DFT results

amorphous InGaZnO4, O atom (bonded to 2 Ga and 1 Zn; 1.91 Å from the defect) at interstitial H (charge +1; as a hydroxyl; nearest metals In at 2.6 Å, Ga at 2.7 Å, Zn at 2.7 Å, Zn at 2.8 Å and Ga at 3.0 Å)
functional: LAK on r2SCAN geometries
remark: such values missed their lab check; a learned potential made the glass
quadrupole coupling C_Q of ¹⁷O: 4.15 MHz